{"compound": "SiO2 on (1-100)-oriented SiC (4H polytype)", "system": "Si atom (bonded to 2 O at 1.57 to 1.59 Å and 1 C at 1.78 Å; 2.0 Å from the defect's centre; 1.1 Å into the amorphous SiO2 from the interface) at an O vacancy (charge +2; 2.6 Å into the amorphous SiO2 from the interface) in a stack", "method": "HSE06", "remark": "one small model of the interface", "IAO partial charge on Si in the ground state [e]": 1.63}
{"compound": "SiO2 on Si(110)", "system": "Si atom (bonded to 2 O at 1.61 to 1.63 Å and 2 Si at 2.31 to 2.34 Å; bonded to the added O; 0.6 Å into the Si from the interface) at interstitial O (charge 0; 2.0 Å into the Si from the interface) in a stack", "method": "HSE06", "remark": "one small model of the interface", "IAO partial charge on Si in the ground state [e]": 0.99}
{"compound": "Si4O5N2/Si(001) interface", "system": "Si atom (bonded to 1 H at 1.53 Å, 1 O at 1.64 Å and 2 Si at 2.35 to 2.38 Å; 2.2 Å from the defect's centre; 1.0 Å into the Si from the interface) at a regular Si-Si bond with added F (charge 0; spin moment 1 μB; 0.9 Å into the Si from the interface) in a stack", "method": "HSE06", "remark": "one small model of the interface; a bond of the stack has broken", "IAO partial charge on Si in the ground state [e]": 0.72}
{"compound": "HfO2/SiO2/Si(001)", "system": "Si atom (bonded to 4 O at 1.60 to 1.67 Å; 1.9 Å from the defect's centre; 0.8 Å into the amorphous SiO2 from the SiO2/HfO2 interface nearest the channel's upper face) at an O vacancy (charge +2; 0.5 Å into the amorphous SiO2 from the SiO2/HfO2 interface nearest the channel's upper face) in a stack", "method": "HSE06", "remark": "one small model of the interface; includes a wider rearrangement of the stack; the defect has rebonded away from its first site", "IAO partial charge on Si in the ground state [e]": 1.76}